Calculated properties

We ran PBEsol on HfTiBC (space group Pc) (2 + 2 superlattice) and found that its average distance d_avg from B to the 2 nearest atoms is 1.753 Å and its average distance d_avg from C to the 2 nearest atoms is 1.678 Å.